S<sub>O</sub> in monoclinic hafnium(IV) oxide (charge +3, spin 1/2, on the O site with 3 Hf at a mean 2.08 Å, about C1 symmetry, nucleus: Hf with 7 O at 2.09 to 2.25 Å and 1 S at 2.61 Å, 2.61 Å from the atom with the most spin) was studied in HSE (remark: this charge is never the stable one; the isotropic part lacks core polarization), where its ¹⁷⁷Hf A-tensor eigenvalue of smallest magnitude equals -8.70 MHz, its ¹⁷⁷Hf HFC principal value A<sub>ii</sub> (second largest in magnitude) equals -10.4 MHz and its ¹⁷⁷Hf principal hyperfine coupling constant (largest in magnitude) equals -10.6 MHz.